When a substitutional Ca impurity at the Cs site (Ca(Cs)) in anti-CdCl2-type Cs2O (under the most favorable growth conditions for the defect) is calculated with r²SCAN+rVV10 with HSE06 band edges, the formation energy ΔEf with the Fermi level at the center of the bandgap is 0.48 eV.